First-principles data

r²SCAN gives the Σ43 (556)[1-10] symmetric tilt grain boundary in bcc Ta (remark: not checked against measurements; a lower structure may exist; may depend on the cell's size) a W_sep (work of separation) of 4.59 J/m².

HSE06 on r2SCAN geometries gives an O atom (bonded to 1 In, 1 Ga and 1 Zn; 3.28 Å from the defect) at an O vacancy (charge +2; the missing O was bonded to 2 In and 1 Ga; nearest metals In at 2.6 Å, In at 2.6 Å, Zn at 2.8 Å, In at 2.9 Å and Ga at 3.1 Å) in melt-quenched amorphous InGaZnO4 (quench rate 270 K/ps) (remark: such values missed their lab check; a learned potential made the glass) a ¹⁷O NMR quadrupolar coupling parameter C_Q of 4.92 MHz.

r²SCAN predicts that H bound to the Ta vacancy in TaN (P-6m2) (H neighboring 2 Ta and 4 N, vacancy creation included, reference states: H2(g) for added H, elemental tantalum for removed Ta) (remark: not checked against measurements) has an energy of solution ΔE_sol (ZPE not included) of 3.28 eV and a ZPE-corrected solution energy of 3.41 eV.

HSE06 on r2SCAN geometries predicts that an O atom (bonded to 3 In; 2.73 Å from the defect) at an O vacancy holding two H (charge +2; as one H on metal and a hydroxyl; the missing O was bonded to 3 In; nearest metals In at 1.8 Å, In at 2.2 Å, In at 2.3 Å, In at 3.7 Å and In at 3.7 Å) in amorphous oxide of In and Ga in the atomic ratio 3:1 (remark: such values missed their lab check; a learned potential made the glass) has a ¹⁷O NMR quadrupolar coupling parameter C_Q of 6.46 MHz.